Calculated properties

compound & system & functional & remark & result \\
\hline
Al(CH3)2* + RuCl4* → Al(CH3)2Cl* + RuCl3* step on the (110) surface of RuAl with mixed Al/Ru termination & - & r2SCAN+rVV10//rev-vdW-DF2 & this method puts whole depositions too far uphill; the slab's lower magnetic state isn't used & ΔE$_{rxn}$ (species adsorbed separately) 0.40 eV \\
clean InN(000-1)-2×2 with In adatoms & reaction SiH4(g) → SiH3* + H* (dissociative adsorption; SiH3 goes to the N rest atom and H to the In adatom) at an adatom and the nearest rest atom (bare In and bare N), 1.30 nm² cell & RPBE//r2SCAN+rVV10 & not checked against measurements & adsorption energy prior to reaction, negative for binding 0.07 eV; reaction energy relative to the separated reactants -2.29 eV \\
Zn at the Σ19 (331)[1-10] symmetric tilt grain boundary in fcc Cu & substituting for Cu on the boundary plane, one solute atom per 1.11 nm² & r²SCAN & this method missed its lab check & energy change on moving the solute from a substitutional site in bulk Cu to the segregation site -0.07 eV \\
amorphous Ga-Zn-O with Ga:Zn = 1:2 & O atom (neighbours Ga at 1.78 Å (which has 3 O), Zn at 1.94 Å (4 O), Zn at 2.05 Å (4 O); 2.56 Å from the defect) at an O vacancy (charge +2; the missing O was bonded to 1 Ga and 2 Zn; nearest metals Zn at 2.1 Å, Zn at 2.1 Å, Ga at 2.5 Å, Zn at 2.9 Å and Zn at 3.3 Å), 1 eV broadening applied, energy calibrant: measured ZnO peak & r2SCAN with a full core hole & not checked against measurements; a learned potential made the glass; includes a lasting rearrangement of the glass & maximum cross-section σ$_{max}$ of the 1st of 4 O K-edge absorption peaks 1.10 Mb; cross section at the 2nd of 4 maxima in the O K-edge NEXAFS 0.85 Mb; O K-edge XANES peak cross-section (peak 3 of 4) 0.65 Mb; O K-edge absorption cross section at the 4th of 4 peaks 0.42 Mb \\
amorphous In-Zn-O with In:Zn = 5:1 & In atom (bonded to 6 O at 2.13 to 2.43 Å), pristine structure from quench run 3 & r²SCAN & such values missed their lab check, which had only other elements; a learned potential made the glass & QCC C_Q for In-115 174 MHz; EFG asymmetry parameter η 0.81 \\
SiO$_2$(101) (α-cristobalite, single SiOH: 4.9 nm⁻²) & C atom (in C12H29O4Zr; bonded to H, O and 2 C; C-O 1.46 Å, C-C 1.51 Å) of reacted Zr(OiPr)4 (turned into C12H29O4Zr (with H from the slab, on O)), adsorbed at an areal density of 0.61/nm² & r2SCAN ΔSCF on r2SCAN+rVV10 geometries & not checked against measurements; other products may be lower & core-level C 1s binding-energy shift (relative to C bonded to H, O and 2 C in gaseous Zr(OiPr)4) 0.27 eV; initial-state part of the C 1s shift (relative to C bonded to H, O and 2 C in gaseous Zr(OiPr)4) 0.82 eV; final-state (screening) part of the C 1s shift (relative to C bonded to H, O and 2 C in gaseous Zr(OiPr)4) -0.55 eV \\
MoF$_6$ adsorbed on bare wurtzite-phase ZnO(10-10) & non-dissociative adsorption, θ = 0.75 nm⁻² & RPBE-D3//r2SCAN+rVV10 & not checked against measurements; at best metastable, as a reacted form is lower in r2SCAN+rVV10; a bond of the surface opens & adsorption energy, negative when adsorption is favourable -1.79 eV \\
amorphous Ga-Zn-O with Ga:Zn = 1:1 & Ga atom (neighbours O at 1.83, 1.84, 1.86 and 1.95 Å; nearest metal Zn at 2.77 Å; 4.62 Å from the defect) at an O vacancy holding one H (charge 0; as H on metal; the missing O was bonded to 1 Ga and 2 Zn; nearest metals Ga at 1.7 Å, Zn at 2.0 Å, Zn at 2.1 Å, Ga at 2.9 Å and Zn at 3.3 Å) & LAK on r2SCAN geometries & a learned potential made the glass; it may ionize in a larger cell; this form is never the stable one in HSE06 & site-projected s spin magnetisation (PAW sphere) 0.004 electrons; p-electron spin moment of the atom within its PAW sphere 0.002 electrons; d-orbital spin population in the atom's PAW sphere 0.000 electrons \\